Formula & Space group & Case & Theory & Magnetic moment [Bohr magnetons per atom] \\
\hline
tetragonal FeNiPt$_2$ & P4/mmm, tetragonal & under biaxial strain of +1% in the (001) plane, other dimensions fixed & DFT (LDA) & 1.13 \\